Calculations on a free-standing (111) film of 6 cation layers cut from monoclinic (P21/c) Hf0.5Zr0.5O2 (Hf and Zr in alternate planes, bare, doped with 2 N for O and 1 O vacancy per 49 Å² cell, dopants in the outermost cation layer) with PBEsol on r2SCAN+rVV10 geometries (remark: the same calculation in r2SCAN+rVV10 missed its lab check) yield a segregation energy E_seg relative to the slab center (negative = favorable) of -0.533 eV per N.